crystal; space group; case; method; remark; theoretical band gap E_g [eV]; expt.
HfZrSi2; -; (100) film, about 11 Å thick (on the ordered crystal's own axes), with Nb for the outermost Zr; PBEsol; -; 0.00; -
CdSnP2 chalcopyrite(110); -; 8.3 Å film; HSE06@PBE; -; 1.57; bulk CdSnP2 (I-42d): band gap 1.23 eV (77 K, direct, A transition, photoluminescence)
monoclinic Al6As5P; Cm; -; PBEsol+D3; -; 1.40; -
rhombohedral Au3PS3; R3c; -; PBEsol; -; 1.46; -
trigonal LuCuS2(11-20); P3m1; 7.6 Å film; PBE; -; 1.74; -
monoclinic Hf5NbN6(100); C2/m; 9.5 Å film; PBEsol; -; 0.00; -
AlGa4Sb5; Cm; -; PBEsol; doubtful: the gap is so narrow that the bands may be crossed or inverted; 0.12; Al0.2Ga0.8Sb (alloy, F-43m): band gap 0.94 eV (300 K, cast ingot, p-type 8.6e17 to 2.8e18 cm-3, optical)
As2S3; -; nanosheet; r2SCAN; -; 2.58; -